{"formula": "InGa5P4As2", "sg": "C222", "case": "Sn substituting for Ga (site 1 of 3), 1 in 10", "xc": "DFT-LDA", "remark": "doubtful: it includes the strain energy of another functional's geometry", "substitution energy [eV]": 1.4}
{"formula": "Ca2PdAu3In2", "sg": "P3m1", "case": "Na substituting for Ca (14-fold site), 1 in 8", "xc": "GGA-PBEsol", "substitution energy [eV]": 1.6}
{"formula": "orthorhombic barium titanium oxide", "case": "Gd at the Ti position (Gd_Ti), 1 in 8", "xc": "SevenNet-l3i5 (machine-learned potential)", "substitution energy [eV]": 1.4}
{"formula": "C54 RuAl₂", "case": "P at the Ru position (P_Ru), 1 in 8", "xc": "GGA-PBEsol", "substitution energy [eV]": 4.0}
{"formula": "Hf₄FeP", "sg": "P4/mcc, tetragonal", "case": "C at the P position (C_P), 1 in 4", "xc": "GGA-PBEsol", "substitution energy [eV]": 2.9}
{"formula": "LaIr₂SnGe", "sg": "P4/nmm, tetragonal", "case": "Al at the Ge position (Al_Ge), 1 in 8", "xc": "optB88-vdW", "remark": "doubtful: it includes the strain energy of another functional's geometry", "substitution energy [eV]": -0.5}
{"formula": "MgCu₂In", "sg": "P6₃/mmc, hexagonal", "case": "Au at the Cu position (Au_Cu), 1 in 12", "xc": "HSE06 hybrid DFT", "substitution energy [eV]": -0.7}
{"formula": "HfZrSeTe₃", "sg": "Cm, monoclinic", "case": "As at the Te position (As_Te) (site 2 of 3), 1 in 18", "xc": "r²SCAN+D3(BJ)-ATM", "remark": "doubtful: it includes the strain energy of another functional's geometry", "substitution energy [eV]": 0.8}
{"formula": "IrB₃", "sg": "P6₃/mmc, hexagonal", "case": "C at the B position (C_B) (6-fold site), 1 in 54", "xc": "GGA-PBEsol", "substitution energy [eV]": 2.3}
{"formula": "B2 TiRu", "sg": "Pm-3m", "case": "Mo substituting for Ti, 1 in 16", "xc": "HSE06 hybrid DFT", "remark": "doubtful", "substitution energy [eV]": 2.7}
{"formula": "HfNbTi3C5", "sg": "I4mm", "case": "Zr substituting for Hf, 1 in 5", "xc": "HSE06 hybrid DFT", "remark": "doubtful: it includes the strain energy of another functional's geometry", "substitution energy [eV]": 0.2}
{"formula": "Ba₂OsInO₆", "sg": "Fm3̄m, cubic", "case": "Sr at the Ba position (Sr_Ba), 1 in 8", "xc": "MACE-MPA-0 (machine-learned potential)", "remark": "not the ground state", "substitution energy [eV]": 0.1}
{"formula": "Sc₃Al₂N₅", "sg": "R3̄m, rhombohedral", "case": "O at the N position (O_N) (site 3 of 3), 1 in 20", "xc": "r2SCAN meta-GGA", "substitution energy [eV]": -2.6}
{"formula": "Y₂IrRh₃Ge₄", "sg": "C222, orthorhombic", "case": "Pb at the Ge position (Pb_Ge) (next to 1 Ge and 4 Rh), 1 in 12", "xc": "r²SCAN+rVV10", "substitution energy [eV]": 2.0}
{"formula": "inverse spinel magnesium indate", "sg": "Imma, orthorhombic", "case": "Cd at the In position (Cd_In) (6-fold site), 1 in 8", "xc": "HSE06 hybrid DFT", "remark": "doubtful: it includes the strain energy of another functional's geometry", "substitution energy [eV]": 3.8}
{"formula": "AuPSe₄", "sg": "P1̄, triclinic", "case": "As at the P position (As_P), 1 in 6", "xc": "r²SCAN+rVV10+SOC", "remark": "doubtful: it includes the strain energy of another functional's geometry", "substitution energy [eV]": 0.6}
{"formula": "Ga₇Te₁₀", "sg": "R32, rhombohedral", "case": "Cd at the Te position (Cd_Te) (site 1 of 5), 1 in 20", "xc": "r2SCAN meta-GGA", "remark": "doubtful: it includes the strain energy of another functional's geometry", "substitution energy [eV]": 2.6}
{"formula": "sodium yttrium diphosphate", "sg": "P2₁, monoclinic", "case": "Ca at the Na position (Ca_Na), 1 in 4", "xc": "HSE06 hybrid DFT", "substitution energy [eV]": 1.4}
{"formula": "TiNb₅Al₂C₄", "sg": "P3m1, trigonal", "case": "Zr at the Nb position (Zr_Nb) (site 2 of 5), 1 in 20", "xc": "HSE06 hybrid DFT", "remark": "doubtful: the cell isn't fully relaxed", "substitution energy [eV]": -0.1}
{"formula": "Cu₂CdSiS₂Se₂", "sg": "C2, monoclinic", "case": "Sb at the Cd position (Sb_Cd), 1 in 4", "xc": "r²SCAN+D3(BJ)-ATM", "remark": "doubtful: it includes the strain energy of another functional's geometry", "substitution energy [eV]": 2.7}
{"formula": "nickel monosilicide", "sg": "Pmmn, orthorhombic", "case": "Pd at the Ni position (Pd_Ni), 1 in 16", "xc": "DFT-LDA", "remark": "doubtful: it includes the strain energy of another functional's geometry", "substitution energy [eV]": 0.3}
{"formula": "melilite-type distrontium magnesium disilicate", "case": "Lu at the Sr position (Lu_Sr), 1 in 8", "xc": "PET-OMat-S (machine-learned potential)", "substitution energy [eV]": 0.3}
{"formula": "Pt₂CuAl₃", "sg": "P4̄m2, tetragonal", "case": "Ge at the Al position (Ge_Al) (next to 4 Pt), 1 in 12", "xc": "PET-MAD-S 1.6 (machine-learned potential)", "substitution energy [eV]": 0.7}
{"formula": "WC-type niobium mononitride", "case": "La at the Nb position (La_Nb), 1 in 18", "xc": "HSE06 hybrid DFT", "remark": "doubtful: it includes the strain energy of another functional's geometry", "substitution energy [eV]": 4.7}
{"formula": "Zr₅Te₆", "sg": "P3̄m1, trigonal", "case": "Hf at the Zr position (Hf_Zr) (site 4 of 4), 1 in 15", "xc": "r²SCAN+D3(BJ)-ATM", "substitution energy [eV]": 0.5}
{"formula": "Pd₂SeS₃", "sg": "P2₁, monoclinic", "case": "Bi at the Se position (Bi_Se), 1 in 4", "xc": "rVV10", "substitution energy [eV]": 0.3}
{"formula": "gallium(II) selenide", "sg": "P6̄m2, hexagonal", "case": "Au at the Se position (Au_Se) (site 2 of 2), 1 in 16", "xc": "PET-OMat-S (machine-learned potential)", "remark": "doubtful: it includes the strain energy of another functional's geometry", "substitution energy [eV]": 2.1}
{"formula": "Mg2LaAg", "sg": "F-43m", "case": "Sr substituting for La, 1 in 8", "xc": "HSE06 hybrid DFT", "substitution energy [eV]": 0.9}
{"formula": "V₃Mo₄", "sg": "R3̄, rhombohedral", "case": "Cr at the Mo position (Cr_Mo) (next to 2 Mo and 6 V), 1 in 16", "xc": "GGA-PBEsol", "substitution energy [eV]": 0.3}
{"formula": "PdAsS", "sg": "P2₁3, cubic", "case": "Br at the S position (Br_S), 1 in 8", "xc": "r2SCAN meta-GGA", "substitution energy [eV]": 0.7}
{"formula": "SrZn3Ga", "sg": "I4mm", "case": "Ge substituting for Ga, 1 in 5", "xc": "HSE06 hybrid DFT", "substitution energy [eV]": -0.3}
{"formula": "CuAu-type NiPt", "case": "Ag at the Ni position (Ag_Ni), 1 in 16", "xc": "GGA-PBEsol", "substitution energy [eV]": 0.8}